DFT results

r2SCAN gives a 2D form of niobium disulphide (NbS2) (biaxial strain ε_∥ = +1%) a work function of 6.25 eV.
PBEsol gives a 2D form of ordered Hf0.5Ti0.5Se2 a work function of 5.33 eV.
PBE predicts that a 2D form of ordered ReSe1.5S0.5 (with the lattice vectors of Ta2Se3S) (remark: doubtful) has a work function of 4.71 eV.
PBEsol predicts that a 2D form of Nb2PdS6 (biaxial strain ε_∥ = -2%) has a work function of 5.67 eV.